Calculated properties

According to LAK on r²SCAN geometries, an O atom (bonded to 2 Ga and 1 Zn; 3.82 Å from the defect) at an O vacancy (charge 0; the missing O was bonded to 2 Ga and 1 Zn; nearest metals Ga at 1.6 Å, Ga at 1.6 Å, Zn at 2.0 Å, Zn at 3.8 Å and In at 3.8 Å) in amorphous InGaZnO$_4$ (remark: such values missed their lab check; a learned potential made the glass) has a quadrupole coupling C_Q of ¹⁷O of 3.82 MHz.